DFT results

With PET-OMat-S (machine-learned potential), we obtain for tetragonal In<sub>2</sub>BSb<sub>3</sub> (I-4m2) a bulk modulus of 49 GPa.
With DFT (LDA), we obtain for monoclinic InGaO<sub>3</sub> (Cm) an effective mass of electrons of 0.20 mₑ.